DFT results

Compound & Symmetry & System & Functional & Remark & log₁₀ D*(Ag) (value or upper bound, 400 K, 2% Ag vacancies, uMLIP MD) [cm²/s] & log σ_ion (or upper bound) for Ag from uMLIP MD at T = 400 K and 2% Ag-site vacancy concentration [S/cm] \\
\hline
CsAgI2 & I4/mcm & element: Ag, temperature: 400, vacancies: 2 & PET-MAD, by classical dynamics & an upper limit & -6.47 & -2.04 \\